Calculated properties

gaseous AsOCl2, name: dichlorooxoarsenic | G0W0@ωB97X-D3(BJ)//ωB97X-D3(BJ) (remark: not checked against measurements) | binding energy of occupied level 1 (counted from the highest, with levels of like energy grouped) 10.8 eV | binding energy of occupied level 2 (counted from the highest, with levels of like energy grouped) 11.7 eV | binding energy of occupied level 3 (counted from the highest, with levels of like energy grouped) 11.8 eV | binding energy of occupied level 4 (counted from the highest, with levels of like energy grouped) 12.1 eV | binding energy of occupied level 5 (counted from the highest, with levels of like energy grouped) 12.4 eV | binding energy of occupied level 6 (counted from the highest, with levels of like energy grouped) 12.5 eV
substitution of Si by Cu at the coincidence interface formed by the Si-terminated (111) surface of CoSi₂ and the (0001) surface of Ti, one solute atom per 0.86 nm², matched at 7:12 surface cells, rotated by 10.9°, Ti strained by -2.2% and -2.2% | RPBE (remark: the same calculation in r2SCAN missed its lab check; an idealized interface, with no sites tried inside the Ti; the partner has distorted; the interface was relaxed in a higher electronic state; the conductor would break within itself first) | Rice-Wang change in the work of separation per solute atom (negative if embrittling) (solute on the Ti fracture surface) -0.08 eV
HfAl₃ in I4/mmm, freestanding 0.48-nm-diameter nanowire oriented along the [110] direction, D022 structure, 6 atoms per repeat, as Al4Hf2, 300 K, current along the wire | r2SCAN meta-GGA (remark: not checked against measurements; partly reconstructed from the ideal cut; magnetic here, unlike the bulk, perhaps spuriously; another spin state competes) | ballistic conductance 1.15 G₀ | ballistic conductance per cross-sectional area 0.483 ×10¹⁵ S/m² | ratio to the bulk's ballistic conductance per area 1.04 | ratio to the bulk's conductivity (at the same constant relaxation time) 0.592 | share of the ballistic conductance in the majority spin channel 44 %
carbon substituting for oxygen near the interface of amorphous HfO₂ on amorphous InGa₃Zn₂O₈, 6.8 Å into the amorphous InGa3Zn2O8 from interface 2 | r2SCAN meta-GGA (remark: one site in one model; shallow levels aren't counted; the defect moves or rebonds away from this site) | stable charge across the gap of amorphous InGa3Zn2O8 6 e
hydroxylated α-cristobalite SiO₂(101) (single silanols, 4.9 OH/nm²), band of the O-H stretch of OH bonded to Si (one mode per cell) at the reacting site before the step O-SiMe3* + SiCl4 → O-SiCl3* + SiMe3Cl (earlier: SiMe3(NMe2) binds at O-H and loses NMe2 as HNMe2), 1.6 nm² cell | HSE06-D3(BJ) (remark: such values missed their lab check in r2SCAN+rVV10) | harmonic wavenumber 3856 cm-1
interstitial H near the Al₂O₃/Al₀.₂₅Ga₀.₇₅N(0001) interface, 2.4 Å into the Al0.25Ga0.75N from interface 2, the N face, (000-1), of Al0.25Ga0.75N against Al2O3, bonded to 1 N at charge +1, bonded to 2 Al + 1 Ga at charge -1 | HSE06 hybrid DFT (remark: one site in one model; this method missed its lab check) | transition level above valence band of Al0.25Ga0.75N (+1/-1) 3.26 eV | transition level below conduction band of Al0.25Ga0.75N (+1/-1) 0.45 eV | transition level above valence band of amorphous Al2O3 (+1/-1) 4.29 eV | transition level below conduction band of amorphous Al2O3 (+1/-1) 1.14 eV
ScF3(100) at its sixfold site, ligand transfer F* + SiCl2(CH3)2 → Cl* + SiFCl(CH3)2, which hands Cl to a top Sc atom (originally bonded to 6 F), 1.62 nm² cell | r2SCAN+rVV10 (remark: other bonds change too) | length of the new Cl-Sc bond in the product 2.51 Å
amorphous In-Ga-Zn oxide (In:Ga:Zn = 3:1:2), O atom (bonded to 2 In and 1 Zn; 2.62 Å from the defect) at an O vacancy (charge 0; the missing O was bonded to 2 In, 1 Ga and 1 Zn; nearest metals In at 1.7 Å, Ga at 1.8 Å, In at 2.7 Å, Zn at 2.7 Å and Ga at 3.6 Å) | r2SCAN meta-GGA (remark: such values missed their lab check; a learned potential made the glass) | quadrupole coupling C_Q of ¹⁷O 4.24 MHz | field-gradient asymmetry η 0.72
cubic indium(III) phosphide in F4̄3m, point defect P_In, charge +1, spin 1/2, about C3v symmetry, nucleus: P with 4 P at 2.28 to 2.61 Å, part of the defect, 2.61 Å from the atom with the most spin | HSE06 hybrid DFT (remark: its structure isn't quite that of the measured centre; the isotropic part lacks core polarization) | isotropic ³¹P hyperfine coupling a 2339 MHz | axial ³¹P hyperfine coupling b (A∥ = a + 2b) 25.2 MHz
corundum (aluminium oxide), C_O-Y_Al pair, charge +1, spin 1/2, about C1 symmetry, nucleus: O with 1 C at 1.54 Å and 3 Al at 1.88 to 2.07 Å, 1.54 Å from the atom with the most spin | HSE06 hybrid DFT (remark: a lower, rearranged state exists) | principal ¹⁷O hyperfine value (smallest in size) 1.94 MHz | principal ¹⁷O hyperfine value (middle in size) 4.73 MHz | principal ¹⁷O hyperfine value (largest in size) -18.9 MHz | core-polarization part of the isotropic ¹⁷O hyperfine coupling 3.71 MHz
hydrogen interstitial (H_i) in a-In-Sn-Zn-O with In:Sn:Zn = 1:1:1, mean over sites | HSE06 (relaxed in HSE06) + transition-state theory with r2SCAN prefactors (remark: a learned potential made the glass; not checked against measurements; in r2SCAN it would probably ionise first at some sites; a larger cell would probably lower r2SCAN's barrier at some sites) | log10 of the lowest-barrier hop's rate per second (charge -1, H moves among the metals, at 100 °C) 0.6 | log10 of the lowest-barrier hop's rate per second (charge -1, H moves among the metals, at 250 °C) 4.2 | log10 of the lowest-barrier hop's rate per second (charge -1, H moves among the metals, at 400 °C) 6.3
gaseous GeF(OH)2, name: fluorodihydroxogermanium | binary-encounter-Bethe (BEB) theory on G0W0 levels//ωB97X-D3(BJ) (remark: not checked against measurements) | total electron-impact ionization cross section at 10 eV 0.00865 Å² | total electron-impact ionization cross section at 12 eV 0.125 Å² | total electron-impact ionization cross section at 15 eV 0.598 Å² | total electron-impact ionization cross section at 20 eV 2.11 Å² | total electron-impact ionization cross section at 30 eV 4.62 Å² | total electron-impact ionization cross section at 50 eV 7.06 Å²